Calculated properties

| Compound | System | Functional | Remark | Result |
|---|---|---|---|---|
| wurtzite ZnO:Mg with 50% cation substitution and Mg columns running along the c axis | Zn24Mg24O48 cell at zero stress, uniform ferroelectric switching through the h-BN-like structure | PBEsol | not checked against measurements | switching barrier 42.0 meV per formula unit; energy of the reversed state relative to the start, with the dopants left in place 0.0 meV per formula unit |
| the second intermediate in the aqueous cleavage of the Si-N bond of Si(NH2)(OH)2-NHSiH3 (a cluster model of silicon nitride) by F⁻ | 3 further explicit waters, etchant at 1 mol/L, associative path; at this point: adduct | B3LYP-D4/C-PCM | - | Si-N distance (bond to the leaving group) 2.084 Å; Si-F distance (new bond) 1.705 Å; angle between the new bond and the bond to the leaving group 176 degrees |
| model 3 of the SiO2/Si(001) interface | Si dangling bond (backed by three Si, a model of the Pb1 centre) near the interface, 1.0 Å into the Si from interface 1, total charge 0, reaction: Si-H → bare Si + H in a nearby bond | RPBE | one path at one site in one model; the same calculation in HSE06 missed its lab check | forward barrier 2.36 eV; reverse barrier 0.49 eV; reaction energy (final less initial state) 1.86 eV |
| corundum-type Ga2O3 | point defect F_{O}, optimal growth conditions for doping, F at -3.82 eV and O at -3.34 eV on a chemical-potential scale where the pure elements are 0 | r2SCAN with HSE06 band edges | not checked against measurements | formation energy with Fermi level at valence band top (charge +1) -3.18 eV; formation energy with Fermi level in mid gap -0.86 eV |
| amorphous oxide with a metal composition of In:Ga:Zn = 5:1:3 | In atom (neighbours O at 2.15, 2.16, 2.16, 2.19 and 2.29 Å; nearest metal In at 3.13 Å; 2.47 Å from the defect) at an O vacancy (charge +1; the missing O was bonded to 2 In, 1 Ga and 1 Zn; nearest metals Ga at 2.1 Å, In at 2.2 Å, In at 2.5 Å, Zn at 2.5 Å and In at 3.5 Å) | HSE06 on r2SCAN geometries | not checked against measurements; a learned potential made the glass; the structure isn't a minimum in HSE06; it may ionize in a larger cell; this method's Ga and In couplings were 30 to 70% too small in two measured radicals; the isotropic part lacks core polarization; this form is never the stable one in HSE06 | isotropic ¹¹⁵In hyperfine coupling 780 MHz; principal ¹¹⁵In hyperfine value (smallest in size) 759 MHz; principal ¹¹⁵In hyperfine value (middle in size) 760 MHz; principal ¹¹⁵In hyperfine value (largest in size) 821 MHz |
| polar o-Hf0.5Zr0.5O2 with 12.5% of the cations replaced by La and 3.12% of the O sites left vacant as compensation | biaxially strained (+2%) (111) film, one Hf14Zr14La4O62 special quasi-random supercell, monodomain state, direction 1 the long axis and direction 3 the polar axis, with P measured from fluorite | r2SCAN+rVV10 | not checked against measurements; the polar phase is strongly distorted | piezoelectric constant e33 -0.63 C/m²; piezoelectric constant e31 -1.61 C/m²; piezoelectric constant e32 -1.53 C/m²; piezoelectric constant e15 -0.28 C/m²; piezoelectric constant e24 0.56 C/m² |
| the aqueous reaction H2O + SiH3(GeH3) → GeH3(OH) + SiH4 | undissociated molecules at 1 mol/L in pure water, no explicit solvent | PBE0-D3(BJ)/SMD//B3LYP-D4 | checked against only a few measurements | Gibbs energy of reaction at 25 °C 3.7 kJ/mol |
| sapphire (Al2O3) | point defect Ge_{Al}, +1 charge state, 1 × 10²⁰ defects per cm³, excluding scattering by free carriers, isotropic average | r2SCAN + T-matrix and Boltzmann transport | this method missed its lab check on dopants that give free carriers; the defect's scattering is probably a little low | lattice thermal conductivity at 200 K 60.6 W/(m K); lattice thermal conductivity at 400 K 24.5 W/(m K); lattice thermal conductivity at 600 K 16.1 W/(m K) |